DFT results

With HSE06@PBE, we obtain for GeN2Sn (Ima2, #46) a computed energy band gap of 1.32 eV.

With PBE, we obtain for the (10-10) surface of B4 zinc(II) oxide (d_slab = 5.7 Å) a computed energy band gap of 1.30 eV. In experiments on bulk ZnO (wurtzite, P63mc), the band gap is 3.37 eV (bulk).